Computed values

## D022 TaNi₃ in No. 139, (100) facet, 7.2 Å film
EAM (force field) results
surface energy: 2.13 J/m²

## Sc2Cu2In in P4/mbm, (100) surface, 10.7 Å film
r2SCAN+D3(BJ)+SOC results
surface energy: 1.91 J/m²

## monoclinic Mg₂Cd₂ZnS₅ in No. 8, (010) facet, 8.0 Å film
r2SCAN+SOC results
remark: doubtful: it includes the strain energy of another functional's geometry
surface energy: 0.54 J/m²

## B1 gallium(III) nitride, (110) facet, 7.5 Å film
DFT (r2SCAN) results
surface energy: 2.17 J/m²